HSE06 run on wurtzite AlN in P63mc, B on Al's site next to a vacancy of Al, charge -1, spin 1, about C1 symmetry, nucleus: Al with 4 N at 1.87 to 1.93 Å, 4.55 Å from the atom with the most spin (remark: the isotropic part lacks core polarization) finished: isotropic ²⁷Al hyperfine coupling a = -13.7 MHz, axial ²⁷Al hyperfine coupling b (A∥ = a + 2b) = 0.44 MHz